Computed values

Q: What does r2SCAN ΔSCF on r2SCAN+rVV10 geometries give for a Cl atom (bonded to Hf; one of 3 alike) of intact adsorbed HfCl4 on F/a-HfO2 at 6.7 F atoms nm⁻² (0.84 nm⁻² coverage) (remark: its lab check passed, but had no case like this; one small patch, and a learned potential made the glass; the surface is metastable, as it has a lower form; a bond of the surface opens)?
A: The Cl 2p3/2 BE (vs. E_vac of the adsorbate-free surface, one-point calibration to experiment) is 204.08 eV.

Q: What does RPBE ΔSCF on r2SCAN+rVV10 geometries give for a Cl atom (bonded to 3 W of the surface) of the adsorbed product of the step TiCl4 → TiCl3* + Cl* on bare W(110) (coverage 0.88 per nm²) (remark: its lab check passed, but had no case like this; the product may have lower forms)?
A: The Cl 2p3/2 core-level binding energy relative to EF (calibrated against one experimental peak) is 199.62 eV.

Q: What does r2SCAN ΔSCF on r2SCAN+rVV10 geometries give for a Cl atom (in Cl4Ta; bonded to Ta, and to Al of the surface; one of 2 alike) of the adsorbed product of the step TaCl5 → TaCl4* + Cl* on Al(111) (clean surface) (0.91 nm⁻² coverage) (remark: its lab check passed, but had no case like this; the product may have lower forms)?
A: The Cl 2p3/2 core-level binding energy relative to EF (calibrated against one experimental peak) is 199.10 eV.

Q: What does r2SCAN ΔSCF on r2SCAN+rVV10 geometries give for a Cl atom (bonded to Sn; Cl-Sn 2.34 Å) of intact adsorbed SnCl4 on TMS-functionalized α-cristobalite SiO2(101) with 2.4 O-TMS and 2.4 OH per nm² (0.61 nm⁻² coverage) (remark: its lab check passed, but had no case like this; one of several forms of this termination)?
A: The Cl 2p3/2 BE (vs. E_vac of the adsorbate-free surface, one-point calibration to experiment) is 204.06 eV.